Compound & Symmetry & Method & Formation energy per atom [eV per atom] \\
\hline
Hf$_{3}$TaCN$_{3}$ & Pmm2 & optB88-vdW & -1.61 \\
LiCuSe & F$\bar{4}$3m & PET-OMat-S (machine-learned potential) & -0.65 \\